Computed values

## Cu5Zr12N18 [P-62m]
PBEsol results
shear modulus: 39 GPa
Young's modulus E: 109 GPa

## CsY2AgSe4 [Cmcm]
r2SCAN+rVV10 results
net magnetic moment μ: 0.00 Bohr magnetons per atom

## ordered RbMg0.5Cd0.5F3 [P4/mmm]
r2SCAN results
V/N: 15.2 A^3/atom

## Ta3Ag2 [C2/m]
r2SCAN results
net magnetic moment μ: 0.00 Bohr magnetons per atom

## SrLa3Sc2Mg2Ge4H3 [P4/nmm]
r2SCAN results
V/N: 20.9 A^3/atom

## CsKMnAs2O6 [P2_1]
r2SCAN+U results
net magnetic moment μ: 0.00 Bohr magnetons per atom

## W5Ni2Rh2Ir7 [Pm], (010) surface, no spin
r2SCAN results
E_surf: 2.77 J/m2

## Re2AlGe [P4mm]
r2SCAN results
calculated band gap: 0.00 eV